Relaxed structures from a DFT study of interstitial H near the interface of Al2O3 on cation-terminated In0.5Ga0.5As(001)

They can include metastable forms and reference structures, such as a clean host or a free molecule. Learned potentials proposed many of the starting structures, and made any amorphous part.

A periodic cell (Al58As48Ga28H3In28O98, net moment 1 μB), relaxed in r2SCAN:
263
Lattice="11.849 0 0 0 11.7451 0 0.4268 0.5867 31.418" pbc="T T T"
In 6.544 5.627 0.014
In 0.473 0.108 0.059
Ga 9.11 3.132 0.097
O 7.89 10.595 0.13
Ga 2.679 3.295 0.23
In 11.444 6.607 0.27
In 6.145 0.063 0.453
Ga 8.989 9.275 0.846
Ga 2.925 9.168 0.86
As 4.409 4.724 1.494
As 7.668 1.808 1.651
As 10.28 4.707 1.654
As 7.557 7.461 1.739
As 1.705 1.658 1.821
As 1.569 7.459 1.821
As 10.569 10.774 1.877
As 4.446 10.625 2.005
In 0.076 3.214 3.109
In 5.948 3.265 3.07
Ga 9.044 0.361 3.21
Ga 3.137 6.065 3.161
Ga 8.91 6.069 3.237
In 6.026 8.956 3.275
In 0.105 9.11 3.306
Ga 3.031 0.342 3.391
As 1.731 4.625 4.611
As 7.669 10.532 4.607
As 4.493 1.791 4.71
As 10.337 1.829 4.694
As 7.55 4.621 4.683
As 4.365 7.565 4.705
As 10.326 7.566 4.666
As 1.712 10.535 4.783
In 6.073 0.234 6.115
In 11.913 0.303 6.147
Ga 3.071 3.21 6.145
In 0.145 6.121 6.086
Ga 8.988 9.07 6.119
Ga 8.957 3.216 6.164
In 6.009 6.128 6.161
Ga 3.057 9.046 6.193
As 1.7 1.743 7.604
As 7.629 1.716 7.624
As 4.415 4.666 7.634
As 10.385 4.671 7.571
As 1.682 7.589 7.635
As 7.619 7.622 7.602
As 4.461 10.505 7.584
As 10.339 10.536 7.602
Ga 3.065 0.215 9.003
Ga 9.04 6.153 9.012
Ga 8.992 0.251 9.085
In 6.028 3.195 9.086
In 11.945 3.203 9.085
Ga 3.057 6.128 9.085
In 6.019 9.062 9.108
In 11.919 9.067 9.088
As 4.427 1.647 10.463
As 7.695 4.694 10.469
As 1.676 10.557 10.517
As 10.365 1.716 10.557
As 1.678 4.697 10.558
As 4.417 7.573 10.575
As 10.356 7.573 10.567
As 7.629 10.529 10.559
Ga 3.035 3.107 11.859
In 6.067 0.302 12.014
Ga 9.013 3.237 11.984
In 6.148 6.164 11.969
Ga 8.973 9.037 12.014
Ga 3.01 9.068 11.967
In 11.954 0.257 12.059
In 11.957 6.145 12.101
As 4.752 4.293 13.124
As 4.399 10.53 13.355
As 1.664 1.84 13.469
As 7.68 1.791 13.466
As 10.355 4.655 13.546
As 10.317 10.498 13.473
As 7.645 7.604 13.576
As 1.621 7.728 13.553
H 3.815 5.349 14.053
Ga 3.068 0.293 14.741
Ga 9.026 0.296 14.869
In 5.983 9.17 14.902
In 6.05 3.112 15.034
In 11.938 3.249 15.108
Ga 9.018 6.093 15.062
Ga 2.916 6.346 15.114
In 11.772 9.042 15.073
As 1.591 10.744 16.206
As 4.476 1.489 16.346
As 7.468 10.805 16.295
As 10.376 1.599 16.492
As 7.643 4.574 16.527
As 1.723 4.763 16.541
As 4.497 7.671 16.464
As 10.366 7.476 16.688
Ga 2.886 9.143 17.451
Ga 8.746 9.151 17.502
Ga 3.067 2.961 17.638
In 6.414 6.472 17.81
In 0.432 0.519 18.034
Ga 8.885 2.84 18.001
O 1.526 8.048 18.175
In 6.086 0.416 18.287
In 0.454 6.239 18.353
O 7.379 8.193 18.4
O 1.627 2.161 18.592
O 7.86 1.52 18.925
O 4.35 3.364 18.943
H 9.654 3.73 19.013
O 2.777 10.102 19.126
O 8.745 10.199 19.131
O 3.389 6.051 19.52
O 4.347 0.734 19.605
Al 1.35 9.026 19.613
O 5.724 10.275 19.679
O 0.75 4.657 19.799
Al 4.597 4.867 19.794
O 6.092 5.853 19.801
Al 7.223 9.328 19.769
O 11.492 9.356 19.844
O 11.678 11.782 19.962
Al 1.17 2.987 20.083
Al 10.198 10.671 20.132
Al 4.047 10.826 20.163
O 11.808 6.988 20.497
Al 4.398 2.277 20.579
Al 8.037 1.499 20.748
O 11.485 2.523 20.822
O 6.3 2.229 20.9
Al 3.122 6.843 21.003
O 2.288 8.351 20.957
O 9.599 0.518 21.118
O 2.624 2.953 21.094
O 7.213 8.239 21.204
Al 0.488 5.542 21.28
O 4.778 4.048 21.378
Al 6.224 6.738 21.37
Al 11.017 8.372 21.353
O 9.602 9.581 21.429
O 8.592 3.122 21.503
Al 11.448 0.868 21.638
O 3.225 10.641 21.822
Al 10.321 3.308 21.948
Al 6.738 3.712 21.913
O 7.367 11.941 21.913
O 2.157 5.692 22.013
O 4.577 6.952 21.994
O 4.331 1.226 22.173
O 10.98 4.932 22.249
O 1.276 0.942 22.389
Al 3.097 4.098 22.44
O 6.952 5.461 22.367
O 9.912 7.419 22.479
Al 8.509 8.579 22.505
O 0.361 9.078 22.526
Al 2.182 9.271 22.484
Al 6.012 1.108 22.607
Al 9.003 11.503 22.804
Al 2.903 12.134 22.821
O 10.886 11.461 23.038
O 11.037 2.332 23.25
O 6.547 2.714 23.361
Al 10.294 6.055 23.501
O 1.627 3.763 23.606
O 2.906 8.115 23.644
O 4.186 4.76 23.703
O 8.566 9.985 23.683
Al 1.066 2.075 23.795
Al 3.83 6.57 23.808
O 7.625 7.704 23.838
Al 11.829 10.243 23.827
O 8.856 1.181 23.947
Al 7.283 6.006 24.058
O 1.811 10.344 24.085
O 8.968 5.192 24.248
O 6.19 0.471 24.372
O 2.822 1.304 24.361
O 11.779 6.377 24.441
Al 7.351 1.788 24.604
Al 1.206 5.12 24.731
O 5.31 6.818 24.733
Al 10.336 1.679 24.895
Al 8.194 8.949 25.104
Al 2.423 8.992 25.109
O 12.115 1.453 25.234
Al 5.063 4.645 25.245
O 11.04 9.561 25.24
O 6.82 4.789 25.256
O 2.655 5.95 25.257
O 6.372 9.55 25.395
O 9.495 7.568 25.556
Al 8.557 4.144 25.71
Al 11.426 7.777 25.711
O 10.258 3.359 25.779
Al 6.096 11.231 25.846
Al 3.716 1.462 25.886
Al 5.417 8.164 25.898
O 4.653 3.022 25.967
O 7.849 2.524 26.074
O 1.265 8.318 26.223
O 3.75 8.758 26.226
O 9.768 0.498 26.267
O 1.057 4.305 26.309
O 4.59 11.799 26.537
O 8.609 9.701 26.702
Al 10.303 10.508 26.702
Al 0.762 1.046 26.842
O 4.556 5.356 26.906
Al 2.644 5.104 27.022
O 2.416 1.487 27.126
Al 11.439 3.663 27.088
Al 9.397 6.647 27.056
O 11.161 6.562 27.051
O 6.591 7.471 27.082
O 12.116 11.173 27.064
O 6.965 12.05 27.2
O 8.747 5.036 27.258
Al 8.479 1.271 27.364
Al 2.62 8.092 27.604
Al 4.882 3.658 27.739
O 11.569 2.066 27.868
O 1.939 6.448 27.987
Al 7.645 8.832 28.037
Al 5.621 6.328 28.128
O 3.128 3.806 28.21
O 10.837 9.446 28.21
Al 12.128 6.199 28.448
O 4.185 7.553 28.412
O 6.07 9.708 28.441
Al 5.435 12.095 28.353
O 4.937 2.084 28.466
O 8.827 2.655 28.541
O 6.291 4.607 28.477
O 8.88 7.458 28.467
Al 12.226 10.41 28.621
Al 8.037 4.21 28.722
O 11.766 4.489 28.686
O 1.975 9.519 28.693
Al 3.104 1.948 28.76
O 9.253 12.037 28.811
O 3.731 11.895 29.146
Al 10.569 1.408 29.224
Al 5.21 8.561 29.433
Al 10.006 8.468 29.46
O 8.449 9.493 29.525
O 6.207 7.112 29.743
O 11.447 7.178 29.678
O 11.761 11.767 29.718
Al 3.039 10.469 29.765
Al 8.091 11.152 29.788
O 6.537 12.022 29.829
O 1.736 2.123 29.913
Al 0.653 3.528 30.018
O 8.346 4.744 30.433
O 10.907 2.671 30.568
O 4.194 9.376 30.587
H 4.141 3.227 30.677
O 1.508 4.641 31.063
O 10.474 8.81 31.177
O 2.15 10.774 31.249

A periodic cell (Al58As48Ga28H3In28O98, net moment 1 μB), relaxed in r2SCAN:
263
Lattice="11.849 0 0 0 11.7451 0 0.4268 0.5867 31.418" pbc="T T T"
In 6.548 5.622 0.011
In 0.473 0.115 0.053
Ga 9.116 3.135 0.094
O 7.888 10.597 0.128
Ga 2.678 3.312 0.234
In 11.445 6.608 0.27
In 6.146 0.07 0.446
Ga 8.99 9.28 0.845
Ga 2.925 9.178 0.855
As 4.4 4.749 1.5
As 7.663 1.82 1.644
As 10.272 4.715 1.654
As 7.547 7.472 1.734
As 1.694 1.672 1.817
As 1.562 7.475 1.816
As 10.564 10.787 1.875
As 4.44 10.64 1.999
In 0.066 3.225 3.109
In 5.937 3.275 3.057
Ga 9.033 0.375 3.205
Ga 3.119 6.09 3.165
Ga 8.895 6.079 3.228
In 6.019 8.971 3.269
In 0.098 9.12 3.299
Ga 3.022 0.359 3.382
As 1.708 4.647 4.611
As 7.653 10.555 4.603
As 4.48 1.808 4.701
As 10.32 1.848 4.697
As 7.531 4.635 4.678
As 4.343 7.603 4.708
As 10.311 7.577 4.652
As 1.7 10.555 4.775
In 6.053 0.254 6.112
In 11.896 0.314 6.136
Ga 3.053 3.231 6.128
In 0.105 6.127 6.085
In 5.974 6.141 6.14
Ga 8.974 9.083 6.096
Ga 8.931 3.233 6.165
Ga 3.051 9.099 6.206
As 7.599 1.737 7.628
As 1.692 1.758 7.588
As 4.392 4.677 7.626
As 10.337 4.694 7.593
As 1.661 7.611 7.604
As 7.575 7.65 7.565
As 10.316 10.549 7.588
As 4.439 10.572 7.623
Ga 3.039 6.169 9.049
Ga 8.932 6.169 8.998
Ga 3.053 0.301 9.06
Ga 8.972 0.265 9.074
In 6.005 3.22 9.094
In 11.915 3.181 9.051
In 6.006 9.088 9.094
In 11.935 9.108 9.055
As 1.677 4.688 10.516
As 7.624 4.718 10.525
As 4.423 7.571 10.541
As 10.263 7.662 10.491
As 1.667 10.588 10.519
As 10.336 1.719 10.553
As 4.398 1.765 10.561
As 7.604 10.557 10.56
In 11.584 5.862 11.766
Ga 3.068 9.107 11.901
In 6.045 0.329 12.021
Ga 3.028 3.238 12.018
Ga 8.951 3.207 11.984
Ga 8.926 9.076 12.045
In 11.93 0.266 12.052
In 6.047 6.151 12.055
H 1.159 6.756 12.914
As 4.41 10.53 13.361
As 1.645 1.824 13.472
As 7.62 1.818 13.498
As 4.426 4.674 13.487
As 10.317 10.503 13.487
As 10.298 4.589 13.596
As 7.632 7.604 13.568
As 1.879 7.84 13.73
Ga 3.076 0.295 14.747
Ga 9.001 0.31 14.894
In 6.008 9.177 14.915
In 5.957 3.194 15.021
Ga 3.158 6.12 15.033
In 11.981 3.23 15.129
Ga 8.994 6.109 15.075
In 11.748 9.027 15.12
As 1.615 10.713 16.209
As 4.497 1.47 16.345
As 7.475 10.807 16.324
As 4.553 7.604 16.439
As 10.392 1.598 16.497
As 7.646 4.55 16.524
As 1.793 4.735 16.522
As 10.362 7.443 16.713
Ga 2.901 9.067 17.432
Ga 8.764 9.156 17.514
Ga 3.086 2.918 17.638
In 6.465 6.457 17.826
In 0.444 0.492 18.037
Ga 8.911 2.847 18.012
O 1.533 8.006 18.16
In 6.102 0.425 18.314
In 0.459 6.193 18.329
O 7.399 8.191 18.413
O 1.635 2.135 18.595
O 7.899 1.528 18.937
O 4.363 3.338 18.948
H 9.689 3.762 18.996
O 2.809 10.042 19.1
O 8.754 10.203 19.144
O 3.421 6.038 19.515
O 4.335 0.714 19.611
Al 1.362 8.982 19.601
O 5.731 10.254 19.699
O 0.779 4.64 19.794
Al 4.619 4.845 19.791
O 6.117 5.831 19.808
Al 7.235 9.323 19.782
O 11.51 9.343 19.838
O 11.69 11.77 19.966
Al 1.185 2.967 20.085
Al 10.215 10.659 20.138
Al 4.051 10.797 20.153
O 11.834 6.979 20.502
Al 4.404 2.254 20.585
Al 8.058 1.489 20.755
O 11.497 2.513 20.82
O 6.311 2.206 20.901
Al 3.145 6.827 20.998
O 2.303 8.33 20.955
O 9.617 0.507 21.129
O 2.638 2.937 21.099
O 7.232 8.224 21.209
Al 0.511 5.53 21.272
O 4.796 4.032 21.379
Al 6.242 6.725 21.373
Al 11.035 8.357 21.352
O 9.623 9.565 21.432
O 8.605 3.113 21.504
Al 11.459 0.86 21.645
O 3.223 10.628 21.81
Al 10.334 3.299 21.945
Al 6.745 3.698 21.911
O 7.385 11.928 21.918
O 2.179 5.678 22.008
O 4.595 6.942 21.994
O 4.343 1.207 22.18
O 11.002 4.92 22.243
O 1.287 0.932 22.391
Al 3.113 4.086 22.442
O 6.968 5.446 22.368
O 9.927 7.404 22.479
Al 8.527 8.566 22.508
O 0.374 9.067 22.528
Al 2.192 9.256 22.477
Al 6.026 1.092 22.607
Al 9.017 11.494 22.812
Al 2.911 12.116 22.823
O 10.899 11.453 23.048
O 11.049 2.322 23.248
O 6.558 2.702 23.36
Al 10.316 6.039 23.495
O 1.641 3.755 23.608
O 2.917 8.106 23.641
O 4.2 4.753 23.701
O 8.58 9.972 23.684
Al 1.082 2.066 23.796
Al 3.84 6.562 23.803
O 7.635 7.691 23.84
Al 11.844 10.233 23.828
O 8.867 1.175 23.951
Al 7.313 5.991 24.052
O 1.826 10.338 24.081
O 8.989 5.179 24.244
O 6.204 0.461 24.374
O 2.833 1.297 24.361
O 11.793 6.367 24.441
Al 7.361 1.781 24.606
Al 1.22 5.111 24.732
O 5.312 6.804 24.742
Al 10.349 1.671 24.894
Al 8.202 8.939 25.105
Al 2.436 8.985 25.105
O 12.127 1.449 25.235
Al 5.076 4.658 25.247
O 11.052 9.553 25.241
O 6.838 4.786 25.256
O 2.668 5.941 25.258
O 6.38 9.541 25.394
O 9.504 7.562 25.557
Al 8.572 4.136 25.71
Al 11.437 7.77 25.709
O 10.27 3.351 25.778
Al 6.104 11.223 25.847
Al 3.727 1.465 25.884
Al 5.425 8.156 25.898
O 4.663 3.028 25.967
O 7.859 2.518 26.077
O 1.277 8.312 26.219
O 3.76 8.756 26.226
O 9.78 0.491 26.268
O 1.068 4.301 26.311
O 4.6 11.801 26.537
O 8.617 9.696 26.701
Al 10.313 10.501 26.701
Al 0.772 1.044 26.844
O 4.567 5.357 26.913
Al 2.654 5.103 27.023
O 2.426 1.49 27.124
Al 11.449 3.66 27.087
Al 9.408 6.644 27.057
O 11.172 6.561 27.052
O 6.6 7.468 27.084
O 12.127 11.169 27.064
O 6.974 12.045 27.2
O 8.763 5.03 27.257
Al 8.489 1.263 27.361
Al 2.628 8.091 27.603
Al 4.893 3.658 27.737
O 11.579 2.065 27.869
O 1.948 6.446 27.988
Al 7.652 8.828 28.037
Al 5.63 6.327 28.132
O 3.138 3.807 28.212
O 10.844 9.445 28.212
Al 5.44 12.096 28.349
O 4.192 7.554 28.414
O 6.078 9.707 28.442
O 4.946 2.085 28.467
O 8.85 2.65 28.542
O 6.306 4.605 28.476
Al 12.137 6.199 28.45
O 8.887 7.455 28.467
Al 12.231 10.413 28.623
Al 8.051 4.206 28.719
O 11.772 4.489 28.685
O 1.98 9.519 28.692
Al 3.112 1.951 28.758
O 9.255 12.032 28.811
O 3.737 11.897 29.143
Al 10.563 1.418 29.219
Al 5.215 8.562 29.434
Al 10.012 8.468 29.46
O 8.454 9.489 29.526
O 6.213 7.113 29.744
O 11.453 7.178 29.678
O 11.76 11.772 29.716
Al 3.044 10.471 29.76
Al 8.092 11.149 29.785
O 6.539 12.022 29.825
O 1.745 2.128 29.914
Al 0.659 3.53 30.016
O 8.357 4.745 30.427
O 10.913 2.673 30.57
O 4.199 9.38 30.586
H 4.146 3.244 30.688
O 1.506 4.651 31.061
O 10.475 8.81 31.18
O 2.152 10.782 31.242

A periodic cell (Al58As48Ga28H3In28O98, net moment 1 μB), relaxed in r2SCAN:
263
Lattice="11.849 0 0 0 11.7451 0 0.4268 0.5867 31.418" pbc="T T T"
In 6.555 5.646 0.014
In 0.487 0.123 0.062
Ga 9.121 3.147 0.092
O 7.905 10.611 0.131
Ga 2.689 3.327 0.236
In 11.457 6.627 0.271
In 6.162 0.085 0.452
Ga 9.007 9.296 0.85
Ga 2.945 9.194 0.857
As 4.416 4.766 1.504
As 7.681 1.833 1.651
As 10.288 4.729 1.65
As 7.568 7.487 1.74
As 1.713 1.687 1.822
As 1.583 7.493 1.817
As 10.582 10.801 1.882
As 4.457 10.655 2.003
In 0.088 3.247 3.111
In 5.963 3.3 3.064
Ga 9.059 0.396 3.215
Ga 3.147 6.119 3.171
Ga 8.923 6.096 3.234
In 6.042 8.992 3.274
In 0.131 9.142 3.307
Ga 3.047 0.379 3.39
As 1.728 4.684 4.605
As 7.682 10.57 4.608
As 4.506 1.834 4.702
As 10.347 1.87 4.704
As 7.562 4.655 4.685
As 4.379 7.622 4.722
As 10.348 7.595 4.654
As 1.728 10.58 4.787
In 6.088 0.283 6.112
Ga 3.083 3.278 6.113
In 0.138 6.156 6.11
Ga 9.018 9.104 6.099
In 11.929 0.346 6.153
Ga 8.965 3.258 6.178
In 6.025 6.17 6.161
Ga 3.079 9.118 6.216
As 1.706 1.844 7.57
As 7.635 1.758 7.638
As 4.427 4.704 7.623
As 10.368 4.715 7.614
As 1.698 7.634 7.628
As 7.661 7.655 7.581
As 4.474 10.602 7.616
As 10.347 10.574 7.596
Ga 3.084 0.388 8.994
Ga 9.007 0.287 9.089
In 6.037 3.248 9.094
In 11.954 3.247 9.105
Ga 3.077 6.177 9.069
Ga 9.016 6.194 9.067
In 6.082 9.12 9.057
In 11.943 9.116 9.075
As 1.683 10.706 10.416
As 4.433 1.782 10.549
As 7.643 4.735 10.548
As 4.507 7.608 10.49
As 10.366 1.746 10.573
As 1.695 4.751 10.562
As 10.376 7.626 10.577
As 7.649 10.569 10.568
Ga 3.14 9.241 11.698
In 6.069 0.335 12.014
Ga 8.973 3.227 12.004
Ga 3.048 3.256 11.986
Ga 8.981 9.064 12.029
In 11.962 0.28 12.066
In 11.872 6.078 12.084
In 6.06 6.179 12.073
H 2.165 8.328 12.754
As 4.419 10.54 13.324
As 1.671 1.848 13.478
As 7.633 1.818 13.497
As 4.425 4.675 13.487
As 10.343 10.494 13.5
As 10.315 4.601 13.567
As 7.672 7.607 13.579
As 1.371 7.33 13.926
Ga 3.078 0.28 14.722
Ga 8.995 0.292 14.887
In 5.979 9.145 14.875
In 5.963 3.189 15.011
In 11.93 3.207 15.12
Ga 3.077 6.021 15.051
Ga 9.003 6.063 15.083
In 11.7 9.02 15.208
As 1.611 10.709 16.199
As 4.499 1.451 16.332
As 7.452 10.766 16.301
As 4.498 7.569 16.382
As 10.366 1.567 16.51
As 7.627 4.538 16.541
As 1.774 4.636 16.565
As 10.31 7.416 16.767
Ga 2.889 9.053 17.404
Ga 8.711 9.112 17.526
Ga 3.078 2.854 17.669
In 6.404 6.446 17.807
In 0.428 0.465 18.035
Ga 8.875 2.816 18.01
O 1.519 7.996 18.146
In 6.083 0.393 18.289
In 0.494 6.175 18.326
O 7.323 8.182 18.415
O 1.633 2.076 18.632
O 7.853 1.493 18.933
O 4.356 3.317 18.957
H 9.646 3.706 19.021
O 2.803 10.025 19.084
O 8.728 10.174 19.141
O 3.383 6.013 19.513
O 4.327 0.707 19.597
Al 1.353 8.978 19.586
O 5.718 10.264 19.688
O 0.746 4.611 19.785
Al 4.594 4.829 19.793
O 6.083 5.824 19.801
Al 7.205 9.31 19.786
O 11.498 9.324 19.824
O 11.67 11.747 19.966
Al 1.168 2.942 20.094
Al 10.194 10.637 20.131
Al 4.031 10.794 20.143
O 11.818 6.954 20.479
Al 4.394 2.24 20.588
Al 8.03 1.471 20.754
O 11.477 2.493 20.827
O 6.293 2.197 20.908
O 2.283 8.316 20.943
Al 3.12 6.811 20.996
O 9.592 0.489 21.12
O 2.623 2.928 21.104
O 7.209 8.215 21.213
Al 0.487 5.508 21.264
Al 11.024 8.336 21.337
O 4.778 4.022 21.384
Al 6.221 6.712 21.366
O 9.612 9.539 21.419
O 8.585 3.095 21.506
Al 11.443 0.837 21.635
O 3.201 10.617 21.795
Al 6.729 3.688 21.915
O 7.365 11.918 21.926
Al 10.314 3.283 21.951
O 2.153 5.662 22.001
O 4.572 6.928 21.987
O 4.327 1.185 22.177
O 10.983 4.905 22.241
O 1.269 0.922 22.39
Al 3.097 4.077 22.445
O 6.952 5.439 22.366
O 9.917 7.387 22.471
Al 8.518 8.553 22.503
O 0.359 9.052 22.519
Al 2.176 9.244 22.465
Al 6.007 1.082 22.617
Al 9 11.492 22.814
Al 2.891 12.098 22.826
O 10.883 11.441 23.035
O 11.033 2.32 23.259
O 6.539 2.695 23.366
Al 10.304 6.028 23.494
O 1.629 3.746 23.612
O 2.903 8.098 23.633
O 4.185 4.748 23.704
O 8.575 9.963 23.676
Al 1.063 2.059 23.794
Al 3.831 6.557 23.805
O 7.632 7.686 23.841
Al 11.829 10.223 23.817
O 8.856 1.168 23.955
Al 7.294 5.988 24.052
O 1.815 10.333 24.065
O 8.974 5.174 24.244
O 6.193 0.457 24.382
O 2.822 1.284 24.361
O 11.78 6.359 24.44
Al 7.351 1.777 24.61
Al 1.209 5.106 24.733
O 5.309 6.808 24.731
Al 10.336 1.674 24.903
Al 8.199 8.937 25.102
Al 2.426 8.981 25.096
O 12.116 1.445 25.237
Al 5.065 4.642 25.246
O 11.046 9.552 25.238
O 6.824 4.782 25.256
O 2.656 5.941 25.255
O 6.378 9.541 25.392
O 9.499 7.561 25.558
Al 8.561 4.138 25.715
Al 11.428 7.767 25.707
O 10.261 3.354 25.788
Al 3.719 1.456 25.884
Al 5.421 8.155 25.892
Al 6.102 11.22 25.858
O 4.655 3.019 25.969
O 7.853 2.518 26.075
O 1.27 8.312 26.214
O 3.753 8.753 26.216
O 9.773 0.494 26.275
O 1.061 4.3 26.313
O 4.596 11.797 26.544
O 8.614 9.697 26.698
Al 10.309 10.503 26.699
Al 0.766 1.044 26.844
O 4.559 5.355 26.906
Al 2.646 5.102 27.023
O 2.421 1.486 27.125
Al 11.444 3.662 27.094
Al 9.401 6.646 27.06
O 11.165 6.56 27.054
O 6.595 7.468 27.08
O 12.123 11.169 27.063
O 6.972 12.047 27.207
O 8.748 5.037 27.259
Al 8.485 1.272 27.371
Al 2.623 8.092 27.598
Al 4.885 3.659 27.74
O 11.575 2.065 27.872
O 1.943 6.449 27.986
Al 7.649 8.833 28.036
Al 5.624 6.329 28.128
O 3.131 3.806 28.211
O 10.839 9.449 28.211
O 4.188 7.557 28.409
O 6.073 9.711 28.433
Al 5.44 12.098 28.356
O 4.943 2.087 28.473
O 8.824 2.659 28.545
O 6.293 4.611 28.48
Al 12.133 6.203 28.452
O 8.884 7.461 28.469
Al 12.23 10.411 28.622
Al 8.038 4.215 28.724
O 11.771 4.492 28.69
O 1.978 9.52 28.691
Al 3.109 1.949 28.758
O 9.261 12.043 28.82
O 3.734 11.899 29.144
Al 10.582 1.407 29.231
Al 5.213 8.566 29.428
Al 10.009 8.474 29.462
O 8.45 9.496 29.526
O 6.211 7.119 29.741
O 11.451 7.184 29.68
O 11.772 11.77 29.721
Al 3.042 10.473 29.761
Al 8.097 11.157 29.791
O 6.541 12.022 29.832
O 1.746 2.131 29.918
Al 0.664 3.537 30.021
O 8.353 4.758 30.432
O 10.917 2.677 30.57
O 4.202 9.385 30.583
H 4.157 3.267 30.685
O 1.515 4.659 31.061
O 10.487 8.829 31.176
O 2.16 10.788 31.247
